With r2SCAN molecular dynamics, we obtain for the recoil ejection of AlF from the surface of initially adsorbate-free Al(110) slab with F added at an areal density of 13.3 nm⁻² (kick along the outward normal to the group AlF as a whole with ligands that it shared with its neighbours, which has 1 Al-Al, 5 Al-F and 1 F-Al bonds to the surface and whose Al lies 2.37 Å below the highest atom, 0.90 nm² cell at 0 K) (remark: this method missed its lab check on differences between elements' cohesive energies; it passes close to another atom; the threshold for a recoil of one of its atoms alone could be quite different) a critical recoil energy of 12.0 eV and a ratio of the recoil energy threshold to the removal energy with atoms held fixed of 1.48.
With r²SCAN, we obtain for the B-Mg pair (B_Ga–Mg_Ga) in wurtzite GaN (charge 0, C1 symmetry, local vibrational mode: the 8th highest of 9, in a phonon gap) (remark: its lab check passed, but had no case like this) an isotopic shift Δν in the harmonic approximation (¹⁰B relative to ¹¹B at the B atom of the defect) of 4.6 cm⁻¹ and a harmonic ¹⁴N → ¹⁵N isotope shift for an N atom 1.55 Å from the defect B atom of -4.5 cm⁻¹.
Calculations on surface decomposition of AlClF* to AlF* + Cl* on the Al termination of Ni2Al3(10-11) with RPBE//rev-vdW-DF2 yield an activation barrier relative to the adsorbed reactant of 0.30 eV.
With RPBE, we obtain for In-doped Ir Σ5 (210)[001] symmetric tilt grain boundary (fcc) (one solute atom per 0.83 nm²) (remark: the same calculation in r2SCAN missed its lab check) a segregation energy at the preferred site with respect to the substitutional position in bulk Ir (negative = exothermic) of -1.14 eV.
Calculations on the decomposition of MoF6* to MoF5* + F* over silicon-terminated Mo3Si(110) with preadsorbed molybdenum (17.7 atoms/nm²) (1.35 nm² cell) with harmonic transition-state theory on rev-vdW-DF2 (remark: this method missed its lab check on clean surfaces' barriers; it may split as it lands; no saddle, as the path falls straight to the products; may be too fast, as any rise to the separated fragments isn't counted) yield a decadic logarithm of the forward rate coefficient in s⁻¹ at 200 °C of 12.4, a decadic logarithm of the forward rate coefficient in s⁻¹ at 300 °C of 12.4 and a decadic logarithm of the forward rate coefficient in s⁻¹ at 400 °C of 12.4.
With RPBE on r2SCAN geometries, we obtain for K on Si's site in CoSi2 (space group Fm-3m) (rich limits set by the pure elements or spontaneous vacancies, ignoring other compounds) (remark: not checked against measurements) a dissolution energy of K from bulk K (Co-rich) of 5.36 eV and a dissolution energy of K from bulk K (Si-rich) of 5.98 eV.
With RPBE//rev-vdW-DF2, we obtain for the reaction RuCp2* → Ru(Cp)* + (Cp)* on Ru(10-15) precovered with 8.9 NH per nm² (1.69 nm² cell) (remark: the reactant is unbound in this method, so this means little) an activation barrier relative to the adsorbed reactant of 3.57 eV.
Calculations on polar orthorhombic (Pca21) HfO2 with Lu on 6.25% of the cation sites and compensating vacancies on 1.56% of the O sites ((001) film at 0% biaxial strain, one quasi-random Hf30Lu2O63 cell, lowest unconstrained path found for polarization reversal in 32 formula units) with HSE06 on r2SCAN+rVV10 geometries (remark: not checked against measurements; the path passes a structure below both polar states) yield a ferroelectric switching barrier of 34.7 meV per formula unit.
With r2SCAN+rVV10, we obtain for W_Hf near the a-HfO2/monolayer WSe2 interface (1.8 Å into the amorphous HfO2 from interface 1, at a site bonded to 5 O, Fermi level at the VBM of monolayer WSe2, against bcc W and hcp Hf) (remark: one site in one model; includes a wider rearrangement of the stack; not converged with the cell's size; not checked against measurements) a formation energy of the -1 charge state of 7.20 eV and a formation energy of the -2 charge state of 8.72 eV.
Calculations on Re on Ir's site in IrO2 (space group P42/mnm) (rich limits set by the pure elements or spontaneous vacancies, ignoring other compounds) with r²SCAN (remark: not checked against measurements) yield a dissolution energy of Re from bulk Re (Ir-rich) of -1.98 eV and a dissolution energy of Re from bulk Re (O-rich) of -4.83 eV.
Calculations on an O atom (bonded to 2 In, 1 Ga and 1 Zn at 1.83 to 2.29 Å) in amorphous phase of In-Ga-Zn-O with 3:2:1 cation stoichiometry (defect-free, quenched sample 5) with HSE06 on r2SCAN geometries (remark: such values missed their lab check; a learned potential made the glass) yield a nuclear quadrupole coupling constant C_Q of ¹⁷O of -4.00 MHz.
Calculations on the reaction AsH* → As* + H* (decomposition of an adsorbed fragment; the group's H moves to a surface Ge atom that is two bonds from its site) bridging the two atoms of one dimer (Ge and Ge) on otherwise uncovered germanium (001) surface with 2×1 periodicity (2.56 nm² cell) with HSE06-D3(BJ)//r2SCAN+rVV10 (remark: not checked against measurements) yield a net energy change on reaction, ΔE of 0.58 eV.
With collision-limit rate theory on PBE0-D3(BJ)//ωB97X-D3(BJ), we obtain for the metathesis reaction ScBr3 + BCl3 → ScBr2Cl + BBrCl2 in the gas phase (remark: not checked against measurements; no saddle was found, and the real rate may be far lower) a decadic logarithm of an upper limit on the reaction rate constant in cm³ per molecule per second at 100 °C in the high-pressure limit of -10.4, a decadic logarithm of an upper limit on the reaction rate constant in cm³ per molecule per second at 200 °C in the high-pressure limit of -10.0, a decadic logarithm of an upper limit on the reaction rate constant in cm³ per molecule per second at 300 °C in the high-pressure limit of -9.8 and a decadic logarithm of an upper limit on the reaction rate constant in cm³ per molecule per second at 400 °C in the high-pressure limit of -9.7.
With r2SCAN+rVV10, we obtain for a free-standing (101) film of 6 cation layers cut from tetragonal (P42/nmc) ZrO2 (indexed on a 3.6 × 3.6 × 5.2 Å cell, with 2 H2O taken up on each face, doped with 1 Si for Zr per 45 Å² cell, dopants in the middle layers) (remark: not checked against measurements) an energy to dissolve Si, consuming low cristobalite and producing monoclinic ZrO2 of 1.024 eV per Si.
Calculations on interstitial Cu at the perfect screw dislocation in ZnSe (space group F-43m) (Burgers vector 1/2⟨110⟩, line along ⟨110⟩, lowest core structure found, one defect per 16.0 Å of line) with r²SCAN (remark: this method missed its lab check in Si; the core shifts or is rebuilt, so it depends on the defects' spacing) yield a defect–dislocation binding energy at E_F = E_V + 0.12 eV, positive for attraction of 1.00 eV and a defect–dislocation binding energy at E_F = E_V + 1.77 eV, positive for attraction of 1.37 eV.
With DD-r2SCAN, we obtain for interstitial Zr in monoclinic ZrO2 (space group P21/c) (net spin 0 μB at charge +4 and 1 μB at charge +3) (remark: an unsure charge correction) a generalized coordinate change ΔQ, charge states +4/+3 of 1.52 amu^½ Å and a largest single-atom relaxation between charge states +4 and +3 of 0.08 Å.
With PBE0-D3(BJ)//ωB97X-D3(BJ), we obtain for the reactant complex of the gas-phase protolysis W((CH3)3CN)2(N(CH3)2)2 + CH3OH → W((CH3)3CN)2(N(CH3)2)(CH3O) + HN(CH3)2 (singlet) (remark: not checked against measurements) a H − H(separated reactants) at 298 K of -27.3 kJ/mol.
Calculations on interstitial hydrogen near the interface between SiO2 and Si(110) (3.0 Å into the amorphous SiO2 from interface 2, bonded to 1 O at charge +1, bonded to 1 Si at charge -1) with HISS (remark: one site in one model; one charge is only metastable; its depth differs with its charge; the same calculation in HSE06 missed its lab check) yield an energy of the +1/-1 charge transition level above the valence-band maximum of silicon of 1.54 eV.
With r²SCAN, we obtain for vacancy-mediated migration of Sn in HfB2 (space group P6/mmm, no. 191) (on Hf's site, paired with a vacancy of Hf, rich limits set by the pure elements or spontaneous vacancies, ignoring other compounds) (remark: this method missed its lab check; may not be converged with the cell's size; an upper bound; diffusion in real samples may be far faster) a Hf-rich activation energy for diffusion via equilibrium vacancies of 9.68 eV and a B-rich activation energy for diffusion via equilibrium vacancies of 6.47 eV.
With optB88-vdW on rev-vdW-DF2 geometries, we obtain for an ordered monolayer of the thiol C10H5F17S (R-SH → RS* + H*, R = 1H,1H,2H,2H-perfluorodecyl, H* on a surface anion) on bare tetragonal SrTiO3(001), SrO-ended (2.2 molecules per nm², 2 per cell) (remark: not checked against measurements) a grafting energy per molecule from the vapour onto the ungrafted surface (favourable when negative) of -2.68 eV.
With LC-ωPBE-D3(BJ)/SMD//B3LYP-D4 with no outer waters, we obtain for the aqueous conversion of [As(C2H4NO2)(OH)3]⁻ (seesaw, singlet, ligand bound by 1 amine N) to [AsO(C2H4NO2)(OH)]⁻ (trigonal pyramidal, singlet, ligand bound by 1 amine N) (balanced by liquid water; ligand, in any protonation state: glycinate) (remark: not checked against measurements) a ΔG°(25 °C) of 7.3 kJ/mol.
With r²SCAN, we obtain for an O atom (bonded to 1 In and 3 Zn; 3.26 Å from the defect) at an O vacancy (charge 0; the missing O was bonded to 4 Zn; nearest metals Zn at 1.4 Å, Zn at 1.6 Å, Zn at 1.7 Å, Zn at 2.3 Å and Zn at 3.1 Å) in amorphous indium zinc oxide with an atomic In:Zn ratio of 1:2 (remark: not checked against measurements; a learned potential made the glass; with the core hole its sign may differ) an initial-state contribution to the O 1s binding energy shift from the average over O atoms in the defect-free film of -0.44 eV and an initial-state chemical shift of the O 1s XPS binding energy from the same atom's defect-free value of 0.06 eV.
With transition-state theory with Eckart tunneling on PW6B95-D3(BJ)//ωB97X-D3(BJ), we obtain for the gas-phase protolysis In(CH3)F2 + HF → InF3 + CH4 (remark: the same calculation in ωB97M-V missed its lab check on rates) a log10 k at 100 °C (high-pressure limit, k in cm³ molecule⁻¹ s⁻¹) of -21.9, a log10 k at 200 °C (high-pressure limit, k in cm³ molecule⁻¹ s⁻¹) of -20.1, a log10 k at 300 °C (high-pressure limit, k in cm³ molecule⁻¹ s⁻¹) of -18.9 and a log10 k at 400 °C (high-pressure limit, k in cm³ molecule⁻¹ s⁻¹) of -18.0.
With harmonic transition-state theory on RPBE//rev-vdW-DF2, we obtain for the reaction CH3CCHNCH3* → CH3NCHCCH2* + H* on Al/Cu-terminated θ-CuAl2(101) (remark: the surface itself rearranges) a decadic logarithm of the forward rate coefficient in s⁻¹ at 200 °C of -0.1, a decadic logarithm of the forward rate coefficient in s⁻¹ at 300 °C of 2.3 and a decadic logarithm of the forward rate coefficient in s⁻¹ at 400 °C of 3.9.
With PBEsol on r2SCAN+rVV10 geometries, we obtain for free-standing wz-ZnO(0001) (bulk space group P6_3mc, thickness of 7 cation layers) (2×2 cell, with 2 × (OH⁻ added on the positive face and H⁺ added on the negative face), doped with 2 N for O and 1 O vacancy per 36 Å² cell, dopants in the outermost cation layer at the polarization's positive face) (remark: the same calculation in r2SCAN+rVV10 missed its lab check; unsure, as the film's gap is nearly or fully closed in r2SCAN+rVV10 with the dopants in the middle) a segregation energy relative to the middle of the film (negative if favorable) of -1.791 eV per N.
Calculations on a suspended (110)-oriented film, 4.06 nm in thickness, of ScAl (space group Pm-3m, no. 221) (17 atomic layers, 300 K, current along [001]) with PBEsol on rescaled r2SCAN geometries (remark: not checked against measurements) yield a ballistic Landauer conductance per unit width at μ − E_F = -0.2 eV of 19.4 G₀/nm, a ballistic Landauer conductance per unit width at μ − E_F = -0.1 eV of 18.9 G₀/nm, a ballistic Landauer conductance per unit width at μ − E_F = +0.1 eV of 18.6 G₀/nm and a ballistic Landauer conductance per unit width at μ − E_F = +0.2 eV of 20.2 G₀/nm.
With LAK on r2SCAN geometries, we obtain for a Zn atom (bonded to 5 O; 2.72 Å from the defect) at interstitial H (charge -1; as H on metal; nearest metals Zn at 1.7 Å, In at 1.9 Å, Zn at 2.7 Å, Zn at 2.8 Å and Zn at 3.0 Å) in amorphous indium zinc oxide with an atomic In:Zn ratio of 1:5 (remark: such values missed their lab check; a learned potential made the glass; usually not the lowest form at this charge; includes a lasting rearrangement of the glass) an electric quadrupole interaction constant C_Q(⁶⁷Zn) of 16.2 MHz.
Calculations on the cleavage of the Nb–O bond by aqueous F⁻ in the NbO(OH)2-ONbO(OH)2 cluster model of Nb2O5 (3 further explicit waters, etchant at 1 mol/L, a path on which the metal first binds the new group) with ωB97M-V/SMD//B3LYP-D4 (remark: this method missed its lab check; includes the metal's uptake of water; the metal may hold too few waters; forms with a further bridge, which can be much lower, were left out) yield a free energy of the pre-reaction complex with respect to the isolated reactants at 25 °C of -21.1 kJ/mol, a ΔG‡(TS1) vs. separated reactants (Nb–F formation, 25 °C) of -16.8 kJ/mol, a ΔG(separated reactants → intermediate) at 25 °C, with the bond still intact and a new ligand other than water on the metal of -61.2 kJ/mol and a free energy of the product complex with respect to the isolated reactants at 25 °C of -27.9 kJ/mol.
Calculations on the reaction Sn-O-H* + SiCl4 → Sn-O-SiCl3* + HCl (next cycle's ligand exchange; following O-H* + SnCl4 → O-SnCl3* + HCl and then O-SnCl3* + H2O → O-SnCl2(OH)* + HCl and then O-SnCl2(OH)* + H2O → O-SnCl(OH)2* + HCl and then O-SnCl(OH)2* + H2O → O-Sn(OH)3* + HCl; the grafted Sn is bonded to one O and one OH of the surface) on α-cristobalite SiO2(101) slab with 4.9 single Si–OH groups per square nanometer of surface (1.63 nm² cell) with rev-vdW-DF2//r2SCAN+rVV10 (remark: r2SCAN+rVV10 missed its lab check on barriers; a higher saddle may lie on the way; the starting surface has a lower form) yield an intrinsic activation energy (adsorbed state to transition state) of 0.44 eV, a barrier height measured from the separated reactants of -0.05 eV, an activation barrier for the reverse reaction, starting from the adsorbed products of 0.75 eV and an overall E_a (max. rise from any state to a later state, incl. desorption) of 0.44 eV.
Calculations on gaseous CHF2Br (name: bromodifluoromethane) with binary-encounter-Bethe (BEB) theory on G0W0 levels//ωB97X-D3(BJ) (remark: not checked against measurements) yield a total electron-impact ionization cross section at 100 eV of 8.05 Å², a total electron-impact ionization cross section at 200 eV of 6.76 Å², a total electron-impact ionization cross section at 500 eV of 4.18 Å² and a total electron-impact ionization cross section at 1000 eV of 2.59 Å².
With ωB97X-D3(BJ), we obtain for the entrance-channel complex of the protolysis HfCl4(g) + (CH3)3CNH2(g) → Hf((CH3)3CNH)Cl3(g) + HCl(g) (singlet) a r(H–Cl) for the bond made in the reaction of 2.67 Å and a H-Cl Mayer bond order (bond formed by the reaction) of 0.00.
Calculations on one H2O molecule in amorphous GeSe2 with transition-state theory on rev-vdW-DF2 on r2SCAN+rVV10 geometries (remark: not checked against measurements; a learned potential made the glass; uncertain by an order of magnitude or more; a real film may be far more permeable; in some cells a lower path may be missing, or the top is approximate, as no saddle converged, or one of the path's saddles is unconfirmed, so the barrier may be too low) yield a base-10 logarithm of the dilute-gas permeability P in mol/(m s Pa) at 200 °C, median across 5 cells of -15.9 and a base-10 logarithm of the dilute-gas permeability P in mol/(m s Pa) at 400 °C, median across 5 cells of -15.4.